We ran RPBE//r²SCAN+rVV10 on the etch step (*Si)SiCl3 + HCl(g) → *SiH + SiCl4(g) (HCl breaking the last Si-Si back bond; once the site has reacted with 2 Cl2) on Cl-terminated Si(100)-(2×1), one Cl per dimer atom (1.18 nm² surface cell) (remark: not checked against measurements; includes the strain of a crowded layer) and found that its adsorption energy E_ads prior to reaction, with negative values for exothermic adsorption is 0.05 eV and its reaction energy from the separated reactants to the separated products is -4.33 eV. When the etch step (*O)3SiCl + HF(g) → (*O)2SiClF + *OH (HF breaking the Si-O back bond) on a-SiO2 (4.1 OH/nm²) (reaction site: Si, initial bonds to O: 1.61, 1.63 and 1.64 Å, to Cl: 2.01 Å, bond broken: 1.64 Å, cell area: 1.45 nm²) is calculated with rev-vdW-DF2//r²SCAN+rVV10 (remark: not checked against measurements; one patch of a glass that a learned potential made; one site of one small amorphous model; the surface is metastable, as it has a lower form), the adsorption energy ΔE_ads of the unreacted species (more negative = more strongly bound) is -0.64 eV, the reaction energy ΔE_r (product relative to isolated reactants) is -1.17 eV and the ΔE_r for the best of the sites examined (separated reactants to product) is -1.60 eV.